rev-vdW-DF2//r2SCAN+rVV10 gives the reaction HfCl4 → HfCl3* + Cl* at a full inhibitor layer of 1-octanethiol (bound by OctSH → C8H17S* + ½ H2; 5.7 per nm²) on clean Ru(0001) (1.57 nm² periodic slab model) (remark: not checked against measurements; the top may be a constrained point on the way into the layer) a transition-state energy referenced to the reactants at infinite separation of 3.20 eV and a shift of the transition-state energy by the inhibitor, inhibited less uninhibited surface, each at its best site of 5.53 eV.